Compound; Space group; System; Functional; 50% quantile of the κL-weighted phonon frequency distribution for a 100 nm grain size [cm⁻¹]; 90% quantile of the κL-weighted phonon frequency distribution for a 100 nm grain size [cm⁻¹]
monoclinic Rb₂NaPaTe₄; P2/m, monoclinic; at 300 K; r2SCAN+rVV10; 37; 79
trigonal CoPdTeO₆; P3̄1c, trigonal; at 300 K; r2SCAN+U; 104; 246
rhombohedral Sr₉Ni₇O₂₁; R3̄c, rhombohedral; at 300 K; r2SCAN+U; 47; 153
rhombohedral Ba₂CuO₂Br; R3̄m, rhombohedral; at 300 K; r2SCAN+rVV10; 56; 95